GaN, manganese–lithium complex (Mn_Ga–Li_Ga), charge 0, Cs symmetry, local vibrational mode: the highest of 7, mostly of atoms other than the defect's Li
functional: r2SCAN
harmonic vibrational frequency: 794 cm⁻¹
harmonic frequency ω with nitrogen-15 substituted for one nitrogen-14 atom at a distance of 2.21 Å from the defect's lithium: 778 cm⁻¹

unsupported 6-cation-layer ZrO2 (-111) slab cleaved from the monoclinic P21/c phase, with 2 H2O taken up on each face, doped with 1 La for Zr and 1 interstitial H per 44 Å² cell, dopants in the second cation layer
functional: PBEsol on r2SCAN+rVV10 geometries
remark: not checked against measurements; sensitive to the arrangement of H
dopant-induced shift in the vacuum-level step ΔE_vac (dopant side minus far side): -0.24 eV

amorphous mixed oxide of indium, gallium and zinc in the atomic proportions 4:1:1, In atom (bonded to 6 O; 2.75 Å from the defect) at interstitial H (charge -1; as a hydroxyl; nearest metals In at 2.5 Å, In at 2.7 Å, In at 2.8 Å, In at 3.2 Å and In at 3.3 Å)
functional: r2SCAN
remark: such values missed their lab check, which had only other elements; a learned potential made the glass; metals trap two of the electrons, and in HSE06 such forms are almost never as stable as charge +1; includes a lasting rearrangement of the glass
¹¹⁵In nuclear quadrupole coupling constant (C_Q): 215 MHz
asymmetry parameter of the nuclear quadrupole interaction: 0.57

aminated monoclinic HfO2(001) slab with 3.8 NH2 and 3.8 OH per nm², both in bridge sites, surface O atom (bonded to Hf, and to C of the adsorbate; accepting an H bond from O; 0.6 Å above the adsorbate-free surface's top heavy atom) beside reacted hexafluorobutadiene (split into C4F5 (on O) and F (on Hf)), surface coverage 0.95 nm⁻²
functional: r2SCAN on r2SCAN+rVV10 geometries
remark: the surface is metastable, as it has a lower form; other products may be lower
O Bader charge (ground state): -1.24 e
net Bader charge of the core-ionized oxygen atom, core-hole charge included: -0.73 e

wurtzite ZnS alloyed with Mg at 50% of the cation sites, unstressed, one Zn24Mg24S48 SQS, uniform polarity inversion across the flat-layer hexagonal state
functional: HSE06 on r2SCAN+rVV10 geometries
calculated band gap (at the transition state): 2.92 eV

atomic N adsorbed on AlN(10-10), with one F on each top Al and one H on each top N, coverage of 1.08 nm⁻²
functional: r2SCAN+rVV10
remark: a bond of the surface opens
surface distortion energy: 5.88 eV
adsorbate-surface interaction energy E_int at the adsorbed geometry: -7.74 eV
nonlocal correlation contribution to the adsorption energy (dispersion): -0.10 eV
adsorption ΔZPE: 0.13 eV
ω_max of the adsorbate (harmonic): 1199 cm⁻¹

β-Si3N4, oxygen–magnesium complex (O_i–Mg_Si), charge -1, spin 1/2, about Cs symmetry, nucleus: N with 1 O at 1.34 Å, 2 Si at 1.79 Å and 1 Mg at 2.22 Å, 1.34 Å from the atom with the most spin
functional: r2SCAN on HSE06 geometries
remark: in a test radical the isotropic part was over 25% off the all-electron value
¹⁴N isotropic hyperfine coupling constant: 19.0 MHz
axial part b of the ¹⁴N hyperfine interaction (A∥ = a_iso + 2b): 14.1 MHz

clean Pt(111) single-crystal surface, ordered monolayer of the alkyne C10H18 (R-C≡CH → RCC* + ½ H2, R = octyl), 4.28 molecules/nm², 2 per cell
functional: rev-vdW-DF2
remark: not checked against measurements
reaction energy per molecule relative to the uncoated surface and gas-phase molecules (negative = favorable): -1.80 eV
monolayer formation energy per unit area from the uncoated surface and the gas (negative if favourable): -7.7 eV/nm²
Φ_bare: 5.99 eV

a-In-Zn-O (cation ratio In:Zn = 2:1), Zn atom (bonded to 4 O; 3.81 Å from the defect) at an O vacancy (charge +2; the missing O was bonded to 3 In and 1 Zn; nearest metals In at 2.0 Å, Zn at 2.4 Å, In at 2.5 Å, In at 2.6 Å and Zn at 3.2 Å)
functional: LAK on r2SCAN geometries
remark: such values missed their lab check; a learned potential made the glass
⁶⁷Zn quadrupolar coupling constant C_Q: -21.1 MHz

Si(111), with one OH on each top Si atom, ordered monolayer of the aminosilane C16H37NSi (O-H* + R-SiMe2(NMe2) → O-SiMe2R* + HNMe2, R = dodecyl), 2.61 molecules per nm², 1 per cell
functional: rev-vdW-DF2
total number of gauche linkages in the tails: 0 per cell
mean number of surface anchoring bonds: 1 per molecule
distance from the adsorbed molecule's Si to the surface O it is bonded to: 1.68 angstrom

Hf(NH3)Cl3* → Hf(NH3)Cl2* + Cl* on Hf/N-terminated HfN(100)
functional: rev-vdW-DF2
remark: this method missed its lab check
activation energy (E_a) relative to the adsorbed reactant state: 0.41 eV

alpha-quartz GeO2, phosphorus atom occupying a germanium lattice site, M_tot = 1 μ_B at q = 0, M_tot = 0 μ_B at q = -1
functional: r2SCAN
remark: one charge is never the lowest (negative U)
configuration-coordinate difference ΔQ between the q = 0 and q = -1 equilibrium geometries: 3.66 amu^½ Å
largest shift in atomic position between the relaxed 0 and -1 charge states: 0.30 angstrom

the aqueous cleavage of the Ge-O bond of Ge(OH)3-OSiH3 (a cluster model of SiGe's oxide) by HF2⁻, 4 further explicit waters, etchant at 1 mol/L, associative path
functional: PBE0-D3(BJ)/SMD//B3LYP-D4
remark: this method missed its lab check
ΔG(separated reactants → reactant complex) at 25 °C: 2.4 kJ/mol
Gibbs free energy of the first transition state (Ge-F bond formation) relative to the separated reactants at 25 °C: 28.5 kJ/mol
ΔG(separated reactants → intermediate adduct) at 25 °C: 10.5 kJ/mol
Gibbs free energy of TS2 (Ge–O bond cleavage with H transfer) relative to the separated reactants at 25 °C: 42.2 kJ/mol
Gibbs free energy change from the separated reactants to the product complex at 25 °C: -4.5 kJ/mol

unpassivated (10-10) face of wurtzite ZnO, ordered monolayer of the alcohol C12H26O (R-OH → RO* + H*, R = dodecyl, H* on a surface anion), 4.47 molecules/nm², 3 per cell
functional: rev-vdW-DF2
remark: this kind of calculation missed its lab check; such changes were mostly too negative; protons moved, so the layer isn't quite the equation's product
work function shift ΔΦ on coating (vacuum-level step, excluding band bending): -0.95 eV

reactant complex of the gas-phase abstraction Rh(cod)Cp + Br → Rh(cyclo[CH2CH2CHCHCH2CHCHCH])Cp + HBr, doublet; cod: 1,5-cyclooctadiene
functional: ωB97X-D3(BJ)
length of the C–H bond that is cleaved in the reaction: 1.10 angstrom
Mayer bond order of the reaction's scissile C–H bond: 0.92
Br–H distance (bond formed in the reaction): 2.78 angstrom
bond order (Mayer) of the Br–H bond formed on going from reactants to products: 0.00

aqueous-phase Sn–O bond scission via O-attack of NH2OH on the SnO2 model cluster Sn(OH)3-OSn(OH)3, with 3 extra explicit water molecules and 1 M etchant, route where the new group first attaches to the metal
functional: ωB97M-V/SMD//B3LYP-D4
remark: this method missed its lab check; includes the metal's uptake of water; the metal may hold too few waters; forms with a further bridge, which can be much lower, were left out
relative Gibbs energy of TS1 (Sn-O bond forming and H transfer, 25 °C, separated reactants taken as zero): -79.5 kJ/mol
G(intermediate) − G(separated reactants) at 25 °C (bond intact, new non-aqua ligand on the metal): -109.4 kJ/mol
ΔG of TS2 vs. separated reactants (Sn–O cleavage, 25 °C): -67.5 kJ/mol
Gibbs free energy change from the separated reactants to the product complex at 25 °C: -69.4 kJ/mol